Computed values

| Compound | Symmetry | Functional | Mean atomic volume [Å^3/atom] |
|---|---|---|---|
| WSc2C2 | C2/c, No. 15 | r2SCAN | 14.0 |